We ran TM on Ca8InN4 [R-3m] and found that its theoretical bandgap is 0.0 eV. We ran HSE06+D3 on C4S6 [P21/c] (-3% biaxial strain in the (010) plane) and found that its theoretical bandgap is 2.5 eV.